DFT results

compound; space group; system; functional; result
monoclinic Ba₃Ru₂P₄; C2/c, No. 15; -; DFT (r2SCAN); "density 5.24 g/cm3; energy relative to competing phases 21 meV per atom; energy of cohesion 4.71 eV per atom; total density of states (TDOS) at EF 0.25 per eV per atom"
Hf2V3Ga; P63/mmc; -; DFT (r2SCAN); calculated E_gap 0.0 eV
monoclinic Pt₃RhO₅; Pm, No. 6; -; DFT (r2SCAN); net spin moment 0.0 μ_B/atom
NbSn2Bi; P-1; -; r2SCAN+rVV10; ΔEf -0.1 eV per atom
triclinic Ag₂RhCO₂F₆; P1̄, No. 2; -; r2SCANh; cell volume per atom 16 Å³/atom
monoclinic ZnSnSiO₅; C2/c, No. 15; -; r2SCAN+rVV10; calculated minimum direct band gap 3.34 eV
PbF2; Fm-3m; -; DFT (r2SCAN); net spin moment 0.0 μ_B/atom
trigonal BaMg₂P₂; P3̄m1, No. 164; -; diffusion Monte Carlo on cohesion (with LDA's fixed nodes); diffusion Monte Carlo cohesive energy 3.45 eV per atom
trigonal Pd₂VSe₂; P3̄m1, No. 164; -; a learned potential, on a structure that the potential relaxed and DFT didn't; "V_MLIP (MLIP-relaxed geometry, not DFT-relaxed) 17.27 Å³/atom; MLIP formation energy (MLIP-relaxed structure, no DFT relaxation) -0.260 eV per atom; ΔE_MLIP vs. competing phases (MLIP-relaxed, not DFT-relaxed) 294 meV per atom"
tetragonal Be₄ZrN₄; I4/m, No. 87; -; DFT (r2SCAN); calculated E_gap 0.0 eV
monoclinic ScGe₃N₅; P2₁/m, No. 11; -; DFT (r2SCAN); "density 4.84 g/cm3; energy relative to competing phases 60 meV per atom; energy of cohesion 4.95 eV per atom"
(110) cubic MnRu₃ surface; Pm3̄m, No. 221; -; DFT (r2SCAN); γ_surf 2.6 J m⁻²
trigonal LiZnScN₂; P3m1, No. 156; -; DFT (r2SCAN); "density 4.73 g/cm3; energy relative to competing phases 54 meV per atom; energy of cohesion 4.38 eV per atom"
ScAgSn; F-43m; -; DFT (r2SCAN); B0 85 GPa
rhombohedral BiSbS₃; R3m, No. 160; scheme: MBD-FI, parts: layers; HSE06+TS (on r2SCAN+rVV10's structures); exfoliation energy from HSE06 with the Tkatchenko–Scheffler correction 15.2 meV/Å^2
hexagonal Nb₃MnP₄; P6₃/mmc, No. 194; -; r2SCAN+rVV10; cell volume per atom 16 Å³/atom
trigonal CuMn₂InO₄; P3̄m1, No. 164; -; r2SCAN+U; "highest magnetic moment on any atom 3.98 Bohr magnetons; saturation magnetization 0.00 T; energy of the lowest non-ferromagnetic order relative to the ferromagnetic state -102 meV per magnetic atom"
cubic RhAs₄; Ia3̄d, No. 230; -; r2SCAN+rVV10; "density 6.55 g/cm3; energy relative to competing phases 329 meV per atom; energy of cohesion 3.68 eV per atom; total density of states (TDOS) at EF 0.32 per eV per atom"
hexagonal BaSrCrRuO₆; P6₃mc, No. 186; -; DFT (r2SCAN); net spin moment 0.0 μ_B/atom
tetragonal CeThO₄; I4₁/amd, No. 141; -; DFT (r2SCAN); "G-modulus 83 GPa; E 218 GPa"
trigonal BaCo₄Pt₂; P3̄, No. 147; -; DFT (r2SCAN); ΔEf -0.3 eV per atom
Co3AuO6; P-1; -; r2SCAN+U; cell volume per atom 10 Å³/atom
orthorhombic PdRuMoO₆; Pnnn, No. 48; -; DFT (r2SCAN); "density 6.39 g/cm3; energy relative to competing phases 121 meV per atom; energy of cohesion 5.00 eV per atom; total density of states (TDOS) at EF 0.26 per eV per atom"
orthorhombic Cs₄CuGaSe₄; I222, No. 23; -; hybrid DFT (HSE06); calculated E_gap 2.6 eV